| formula | space group | system | theory | long-time d-shell moment in the paramagnet (maximum over sites) [μ_B] | largest instantaneous d-shell magnetic moment [μ_B] | quasiparticle mass renormalization |
|---|---|---|---|---|---|---|
| Sc₂Co₃Ga intermetallic | P6₃/mmc | (101̄0) surface, 4.3 Å film | PBEsol+DMFT | 1.277 | 1.694 | 2.586 |